DFT-r2SCAN predicts that the (110) surface of TiTaNb2C4 in P4mm (6.6 Å film) has a ⟨dNN⟩ of 2.136 Å, a slab thickness between the outermost nuclei of 4.612 Å and a min. internuclear distance of 2.074 Å.